Simulation summary

Formula  Space group  Case  Method  Result
Ga₃PAsSb  P3m1, #156  (11-20)-oriented surface, 6.1 Å film  PBEsol  mean nearest-neighbour distance 2.431 Å; distance between the top and bottom atomic planes of the slab 4.947 Å; minimum atomic pair distance r_min 2.323 Å
Sn4S5Se3  Pm  sheet, 1 layer  PBE+D3(BJ)  mean nearest-neighbour distance 2.614 Å; thickness excluding van der Waals radii 3.405 Å; cell parameter a 3.723 Å; cell length b 12.85 Å
ordered WGe₀.₅Si₁.₅  Amm2, #38  (010)-oriented surface, 4.6 Å film  PBE  mean nearest-neighbour distance 2.571 Å; distance between the top and bottom atomic planes of the slab 3.185 Å; minimum atomic pair distance r_min 2.536 Å
cuprite cuprous oxide  -  (111)-oriented surface, 9.8 Å film  PBEsol  mean nearest-neighbour distance 1.829 Å; distance between the top and bottom atomic planes of the slab 8.642 Å; minimum atomic pair distance r_min 1.807 Å
Al₂Ru  I4/mmm, #139  (110)-oriented surface, 13.4 Å film  r2SCAN  mean nearest-neighbour distance 2.550 Å; distance between the top and bottom atomic planes of the slab 11.11 Å; minimum atomic pair distance r_min 2.504 Å
ZnHg₃Se₂Te₂  Cm, #8  (010)-oriented surface, 8.7 Å film  PBEsol  mean nearest-neighbour distance 2.564 Å; distance between the top and bottom atomic planes of the slab 7.340 Å; minimum atomic pair distance r_min 2.392 Å
Zr3Al  Pm-3m  (111) surface, 10.1 Å film  PBE  mean nearest-neighbour distance 3.013 Å; distance between the top and bottom atomic planes of the slab 7.550 Å; minimum atomic pair distance r_min 2.981 Å
anatase-type zirconia  -  (110)-oriented surface, 8.5 Å film  PBEsol  mean nearest-neighbour distance 1.984 Å; distance between the top and bottom atomic planes of the slab 7.353 Å; minimum atomic pair distance r_min 1.933 Å